DFT results

compound	symmetry	system	functional	remark	valence band maximum below the vacuum level [eV]
LaCuS2 (100) surface	Pnma	d_slab = 21.5 Å	HSE06 hybrid DFT	-	5.82
PtSSe	Cm	two-dimensional (2D) nanosheet, 1L	HISS	doubtful: this k-mesh is coarse for a metal	7.29